| Compound | Case | Method | Remark | Kinetic energy of the scattered O [eV] | E_f/E_i of the scattered O [%] | Outgoing angle of the reflected oxygen atom with respect to the surface normal [deg] | Angle between the incident and final velocities of the scattered O [deg] |
|---|---|---|---|---|---|---|---|
| reconstructed clean β-Si3N4(0001) | one impact of a neutral 25 eV O atom, normal incidence, aimed 0.1 Å from the highest Si atom, along a line passing 0.10 Å from Si 0.6 Å below the top and 1.66 Å from N at the top, slab at 0 K | r²SCAN molecular dynamics | not checked against measurements; one trajectory, not a mean | 2.97 | 11.9 | 39 | 141 |